DFT results

Task: estimate the PET-OMat-S (machine-learned potential) result for lead incorporated on the germanium sublattice (PbGe) in magnesium orthogermanate [Fd-3m] (1-in-8 replacement).
Answer: ΔE_sub 3.03 eV

Task: estimate the HSE result for oxygen incorporated on the nitrogen sublattice (ON) in Hf₄MoC₃N₂ [R-3m] (1-in-6 replacement) (remark: doubtful: it includes the strain energy of another functional's geometry).
Answer: ΔE_sub -1.44 eV

Task: estimate the HSE result for bromine incorporated on the tellurium sublattice (BrTe) (site 1 of 2) in Y₆PtTe₃S₂ [C2/m] (1-in-12 replacement).
Answer: ΔE_sub 0.55 eV

Q: What does optB86b-vdW give for titanium incorporated on the niobium sublattice (TiNb) in Nb₂Ru₆B [Fm-3m] (1-in-8 replacement) (remark: doubtful: it includes the strain energy of another functional's geometry)?
A: The ΔE_sub is -0.17 eV.